DFT results

Task: estimate the r2SCAN result for MgSb$_2$H$_2$F$_{14}$ (space group No. 62).
Answer: n(Sb 5s) per atom summed over filled states 0.6, centroid of the occupied Sb 5s PDOS (E$_{VBM}$ = 0) -6.94 eV, n(Sb 5p) per atom summed over filled states 0.8, centroid of the occupied Sb 5p PDOS (E$_{VBM}$ = 0) -3.58 eV, n(H 1s) per atom summed over filled states 0.2 and centroid of the occupied H 1s PDOS (E$_{VBM}$ = 0) -5.92 eV